germanium carbide (P3m1, no. 156) by WC (remark: doubtful: it includes the strain energy of another functional's geometry) => ΔH_f 0.8 eV/atom